DFT results

compound & symmetry & functional & mean net atomic charge of Na from Bader analysis [e] & mean net atomic charge of Al from Bader analysis [e] & mean net atomic charge of Sb from Bader analysis [e] \\
\hline
Al₂Na₇Sb₅ & P2₁/m, No. 11 & r2SCAN+rVV10 & 0.81 & 1.62 & -1.78 \\